Computed values

crystal & space group & case & method & remark & result \\
\hline
hexagonal silicon carbide & #186 & substitutional Cl on the C site at the Si core of the vacancy Frank partial, 4H polytype, Burgers vector 1/4[0001], line along ⟨11-20⟩, fault plane (0001), lowest core structure found, one defect per 12.3 Å of line & r2SCAN meta-GGA & this method missed its lab check in Si & binding energy to the dislocation (positive if they attract, Fermi level 0.57 eV above the valence band) 1.81 eV; binding energy to the dislocation (positive if they attract, Fermi level 1.74 eV above the valence band) 3.71 eV \\
Si-centred dangling bond with mixed Si₂Ge back-bonding near SiO₂ on Si-strained Si₀.₅Ge₀.₅(001) & - & 0.8 Å into the Si0.5Ge0.5 from interface 2, total charge 0, reaction: Si• + NH3 → Si-NH2 + H & HSE06 hybrid DFT & one path at one site in one model; the bonds that change differ from those named; the released atom ends up bonded, not free; not checked against measurements & forward barrier 1.74 eV; reverse barrier 0.90 eV; reaction energy (final less initial state) 0.84 eV \\
amorphous 1:4:1 indium-gallium-zinc oxide & - & O atom (bonded to 1 In, 2 Ga and 1 Zn; to 2 Ga and 1 Zn without the defect; 3.52 Å from the defect) at an O vacancy holding two H (charge +2; as one H on metal and a hydroxyl; the missing O was bonded to 2 Ga and 1 Zn; nearest metals Ga at 1.8 Å, Ga at 1.9 Å, Zn at 2.6 Å, Ga at 2.9 Å and Ga at 3.7 Å) & r2SCAN meta-GGA & not checked against measurements; a learned potential made the glass; without the cell's charged background, about 0.2 eV higher per unit of positive charge; with the core hole its sign may differ & initial-state O 1s binding-energy shift (relative to its element's mean in the defect-free film) 0.49 eV; initial-state O 1s binding-energy shift (relative to the same atom without the defect) 0.07 eV \\
Si dangling bond (backed by three C) with N in place of the Si near the interface of nitrided SiO2 on the polar faces of 4H-SiC & - & 0.7 Å into the 4H-SiC from interface 1, the Si face, (0001), of 4H-SiC against nitrided SiO2 & HSE06 hybrid DFT & one site in one model & net spin moment (charge state -2) 0.00 μB; length of the N atom's shortest bond, to C (charge state -2) 1.527 Å; intrinsic atomic orbital (IAO) charge of the N atom (charge state -2) -0.60 e \\